Calculated properties

According to DFT-r2SCAN, monoclinic Ti₂Ga₃Al₄ in C2/m has an interband ε2 (3 eV) of 23 and an interband ε2 (5 eV) of 14.

At the DFT-r2SCAN level, tetragonal ScRu₂In in P4/mmm shows an interband ε2 (3 eV) of 15 and an interband ε2 (5 eV) of 9.7.